Calculated properties

According to r2SCAN meta-GGA, YScRuAg in P4mm has a ΔEf of -0.5 eV per atom.
At the PET-MAD-S 1.6 (machine-learned potential) level, Sn5GeN8 in R-3m shows a shear modulus (VRH average) of 106.7 GPa, an E_Hill of 269.3 GPa, a largest normal-mode wavenumber at the simulation cell's Brillouin-zone center of 773.9 cm-1, a mixing energy relative to Ge₃N₄ and Sn₃N₄ in the Fd3̄m structure of 37.26 meV per atom, a VRH Poisson's ratio of 0.262 and a Vickers hardness (empirical model) of 16.11 GPa.
At the r2SCAN meta-GGA level, the neutral point defect V_Sn (site 2 of 2) in SnSi₅ in P3m1 (Sn-rich environment, 36 atoms per supercell) (remark: doubtful: a label or description may not fit the structure that was computed) shows an E_f of 1.0 eV.
According to DFT (PBEsol), HfZr₂Rh₃ in Immm has a Debye temperature ΘD from the average sound velocity of 310.2 K.
At the DFT (PBEsol) level, the point defect Sr_Mo in MoP in P3m1 (1 out of 18) (remark: doubtful) shows a substitutional energy of 3.5 eV.
According to WC, FeNi5 in P4/mmm has a theoretical VBM–CBM gap of 0.0 eV.
At the r2SCAN meta-GGA level, the point defect S_Se (site 1 of 2) in La₅AgSe₈ in I4̄ (1 out of 16) shows an a of 9.032 Å, a length of lattice vector c of 9.128 Å, a mean dopant–neighbour distance over the 9 closest atoms of 3.191 Å and a volumetric strain based on volume per atom of -0.376 %.
At the DD-r2SCANH level, InNbO4 in C2/m shows a theoretical maximum gap around the Fermi energy of 6.043 eV and a theoretical occupied-unoccupied gap of 6.043 eV.